Crystal & Symmetry & Case & Theory & Result \\
\hline
Si2CGe & P3m1 & -3.6% uniaxial strain along [0001], other dimensions held & GFN1-xTB (tight binding) & lowest optical phonon frequency at Γ (imaginary shown as negative) 84.00 1/cm \\
BaTiO2S & Pmm2 & - & PBE & lowest optical phonon frequency at Γ (imaginary shown as negative) -64.83 1/cm; ⟨ε$_∞$⟩ 6.412; long-wavelength refractive index n$_∞$ averaged over polarisation directions 2.532 \\